amorphous InGaZnO_x (In/Ga/Zn molar ratio 1/4/1), 12 Zn atoms, pristine, quenched model 4 / r²SCAN with semicore states (remark: such values missed their lab check; a learned potential made the glass) / site-averaged absolute value of C_Q for ⁶⁷Zn (all Zn sites): 27.4 MHz / mean absolute ⁶⁷Zn quadrupolar coupling constant C_Q over the 8 sites coordinated by 4 O atoms: 26.5 MHz / mean absolute ⁶⁷Zn quadrupolar coupling constant C_Q over the 3 sites coordinated by 5 O atoms: 21.9 MHz
amorphous gallium zinc oxide with an atomic Ga:Zn ratio of 1:5, 60 Zn atoms, pristine, quenched model 4 / LAK on r²SCAN geometries (remark: such values missed their lab check; a learned potential made the glass) / site-averaged absolute value of C_Q for ⁶⁷Zn (all Zn sites): 23.2 MHz / mean absolute ⁶⁷Zn quadrupolar coupling constant C_Q over the 4 sites coordinated by 3 O atoms: 54.1 MHz / mean absolute ⁶⁷Zn quadrupolar coupling constant C_Q over the 53 sites coordinated by 4 O atoms: 20.8 MHz / mean absolute ⁶⁷Zn quadrupolar coupling constant C_Q over the 3 sites coordinated by 5 O atoms: 24.2 MHz
amorphous gallium zinc oxide with an atomic Ga:Zn ratio of 5:1, 12 Zn atoms, pristine, quenched model 7 / LAK on r²SCAN geometries (remark: such values missed their lab check; a learned potential made the glass) / site-averaged absolute value of C_Q for ⁶⁷Zn (all Zn sites): 23.2 MHz / mean absolute ⁶⁷Zn quadrupolar coupling constant C_Q over the 8 sites coordinated by 4 O atoms: 21.8 MHz / mean absolute ⁶⁷Zn quadrupolar coupling constant C_Q over the 4 sites coordinated by 5 O atoms: 26.1 MHz
amorphous indium zinc oxide with an atomic In:Zn ratio of 5:1, 12 Zn atoms, pristine, quenched model 4 / LAK on r²SCAN geometries (remark: such values missed their lab check; a learned potential made the glass) / site-averaged absolute value of C_Q for ⁶⁷Zn (all Zn sites): 23.7 MHz / mean absolute ⁶⁷Zn quadrupolar coupling constant C_Q over the 8 sites coordinated by 4 O atoms: 25.9 MHz / mean absolute ⁶⁷Zn quadrupolar coupling constant C_Q over the 4 sites coordinated by 5 O atoms: 19.3 MHz
amorphous gallium zinc oxide with an atomic Ga:Zn ratio of 2:1, defect-free / LAK on r²SCAN geometries (remark: such values missed their lab check; a learned potential made the glass) / mean size of the quadrupole coupling C_Q of ⁶⁷Zn, highest of 8 quenched samples: 25.9 MHz / 1σ inter-sample scatter of the mean ⁶⁷Zn NQCC magnitude, C_Q, over 8 quenched models: 2.1 MHz / mean size of the quadrupole coupling C_Q of ⁷¹Ga, mean over 8 quenched samples: 16.0 MHz / mean size of the quadrupole coupling C_Q of ⁷¹Ga, lowest of 8 quenched samples: 15.0 MHz / gallium-71 mean absolute C_Q (max of 8 quenched samples): 16.8 MHz / 1σ sample-to-sample spread in the mean absolute ⁷¹Ga quadrupolar coupling constant C_Q across 8 quenched samples: 0.8 MHz
amorphous InGaZnO_x (In/Ga/Zn molar ratio 1/3/6), 42 Zn atoms, pristine, quenched model 6 / LAK on r²SCAN geometries (remark: such values missed their lab check; a learned potential made the glass) / site-averaged absolute value of C_Q for ⁶⁷Zn (all Zn sites): 21.9 MHz / mean absolute ⁶⁷Zn quadrupolar coupling constant C_Q over the 37 sites coordinated by 4 O atoms: 22.3 MHz / mean absolute ⁶⁷Zn quadrupolar coupling constant C_Q over the 4 sites coordinated by 5 O atoms: 20.4 MHz